Simulation summary

compound, method, "intrinsic activation energy of the surface step, from the adsorbed reactant [eV]"
CCHCHCHCO* dissociation to CCHCHCHC* + O* at the (100) surface of iridium, RPBE//rev-vdW-DF2, 0.71